Computed values

Q: What does r2SCAN+rVV10 give for ThSe2I2 (P-1, no. 2)?
A: The mean energy of the filled iodine 5p states measured from the valence band edge is -2.03 eV.

Task: estimate the r2SCAN+rVV10 result for Rb4LuSbCl12 (P4/mmm, no. 123).
Answer: mean energy of the filled antimony 5s states measured from the valence band edge -10.99 eV, Sb 5p PDOS per atom integrated over occupied states 2.2, Cl 3p PDOS per atom integrated over occupied states 5.5 and mean energy of the filled chlorine 3p states measured from the valence band edge -1.71 eV

Task: estimate the r2SCAN+rVV10 result for cadmium indium bromide (CdIn2Br4) (Pbam, no. 55).
Answer: mean energy of the filled bromine 4p states measured from the valence band edge -2.62 eV

Q: What does r2SCAN+U+rVV10 give for MnGe2Cl6 (C2/m, no. 12)?
A: The mean energy of the filled chlorine 3p states measured from the valence band edge is -2.56 eV.

Q: What does r2SCAN give for thallium platinum sulfide (Tl2Pt5S6) (P2_1/c, no. 14)?
A: The mean energy of the filled sulfur 3p states measured from the valence band edge is -3.87 eV.

Task: estimate the r2SCAN+rVV10 result for MgMnGa4Se8 (P-4).
Answer: mean energy of the filled selenium 4p states measured from the valence band edge -2.25 eV

Task: estimate the r2SCAN+U result for barium silver neptunium bromide (BaAg2NpBr8) (P-1, no. 2).
Answer: mean energy of the filled neptunium 5f states measured from the valence band edge -1.89 eV, Br 4p PDOS per atom integrated over occupied states 5.4 and mean energy of the filled bromine 4p states measured from the valence band edge -2.24 eV

Task: estimate the r2SCAN+rVV10 result for ZnGe2Cl6 (C2/c, no. 15).
Answer: mean energy of the filled chlorine 3p states measured from the valence band edge -2.64 eV